Relaxed structures from a DFT study of the reaction H* + H* → H2(g) (recombinative desorption) at two bonded surface atoms (Al-H and Sb-H) on otherwise clean AlSb(110)

They can include metastable forms and reference structures, such as a clean host or a free molecule. Learned potentials proposed many of the starting structures, and made any amorphous part.

A slab (Al30H14Sb30), relaxed in r2SCAN+rVV10 with the first 24 atoms held:
74
Lattice="13.0637 0 0 0 12.3166 0 0 0 25" pbc="T T F"
H 2.177 3.626 6
H 6.532 3.626 6
H 10.886 3.626 6
H 2.177 9.784 6
H 6.532 9.784 6
H 10.886 9.784 6
H 0 0.912 6.114
H 4.355 0.912 6.114
H 8.709 0.912 6.114
H 0 7.071 6.114
H 4.355 7.071 6.114
H 8.709 7.071 6.114
Al 0 0 7.404
Al 4.355 0 7.404
Al 8.709 0 7.404
Sb 2.177 4.619 7.404
Sb 6.532 4.619 7.404
Sb 10.886 4.619 7.404
Al 0 6.158 7.404
Al 4.355 6.158 7.404
Al 8.709 6.158 7.404
Sb 2.177 10.777 7.404
Sb 6.532 10.777 7.404
Sb 10.886 10.777 7.404
Al 2.179 2.994 9.53
Al 6.53 3.005 9.549
Al 10.888 2.997 9.546
Al 2.186 9.16 9.55
Al 6.531 9.159 9.547
Al 10.881 9.159 9.545
Sb 0.002 1.458 9.611
Sb 4.357 1.459 9.61
Sb 8.706 1.471 9.599
Sb 0.002 7.629 9.601
Sb 4.358 7.617 9.614
Sb 8.708 7.618 9.609
Sb 2.185 4.539 11.712
Al 13.053 6.067 11.738
Sb 10.875 10.686 11.748
Sb 6.534 4.517 11.757
Sb 10.88 4.518 11.757
Al 4.373 6.08 11.777
Al 8.704 6.073 11.764
Sb 2.183 10.668 11.769
Sb 6.543 10.678 11.754
Al 0.002 12.216 11.757
Al 4.363 12.221 11.758
Al 8.707 12.248 11.751
Sb 4.394 1.475 13.93
Sb 8.699 1.502 13.92
Sb 13.057 1.475 13.928
Al 2.197 2.964 13.87
Sb 8.696 7.631 13.94
Sb 13.054 7.682 13.877
Al 10.884 3.038 14.01
Al 6.538 3.09 14.042
Sb 4.368 7.583 13.957
Al 2.229 9.174 14.02
Al 6.503 9.183 13.999
Al 10.857 9.204 13.996
Al 8.658 5.598 15.628
Al 12.874 5.702 15.571
Al 0.014 11.74 15.577
Al 4.365 11.743 15.588
Al 8.704 11.771 15.573
Sb 2.229 4.668 15.946
Al 4.558 6.121 16.192
Sb 10.883 10.492 16.347
Sb 6.518 4.318 16.397
Sb 10.84 4.305 16.392
Sb 2.185 10.472 16.369
Sb 6.543 10.472 16.356
H 2.002 3.592 17.245
H 4.372 7.028 17.481
